Simulation summary

interstitial H near the interface of Si4O5N2 on Si(001), 0.5 Å into the amorphous Si4O5N2 from interface 1, bonded to 1 Si at charge +1, bonded to 1 Si at charge -1 by HSE06 (remark: one site in one model; one charge is only metastable; includes a wider rearrangement of the stack; a lower state of another sort isn't counted; the H stays a proton, with its electrons on the stack's own atoms; not converged with the cell's size; this method missed its lab check) -> thermodynamic transition level ε(0/-1) relative to the valence band maximum of amorphous Si4O5N2 2.36 eV, EC − Et (0/-1, a-Si4O5N2) 3.65 eV